According to PBEsol on r2SCAN+rVV10 geometries, a Pca2_1 ZrO2 (001) slab in vacuum (6 cation layers) (P_s along c, 1 × (F⁻ on the + face, H⁺ on the − face) adsorbed per cell of area 27 Å²) (remark: not checked against measurements; rough, as the bare film leaves this phase) has a total-energy change per pair of compensating surface charges, relative to the bare film, with HF consumed (negative if favored) of -1.621 eV.
According to r2SCAN on r2SCAN+rVV10 geometries, a Pca2_1 HfO2 (001) slab in vacuum (6 cation layers) (polar c axis, 26 Å² surface cell with 4 H2O adsorbed per face and 1 H⁺ moved from the P+ face to the P− face) (remark: not checked against measurements; rough, as the bare film leaves this phase) has an E_ads(H2O) per cell vs. the bare slab (negative = favourable) of -8.377 eV.
According to r2SCAN on r2SCAN+rVV10 geometries, a Pca2_1 Hf0.5Zr0.5O2 (001) slab in vacuum (4 cation layers) (polarization along c, alternating Hf and Zr planes, 1×2 supercell, 1 O²⁻ moved from the negative to the positive surface per 53 Å² cell) (remark: not checked against measurements; it may have no barrier to the lower form; rough, as the bare film leaves this phase; only metastable) has an energy change relative to the bare film per pair of surface charges added (negative = favorable) of 3.153 eV.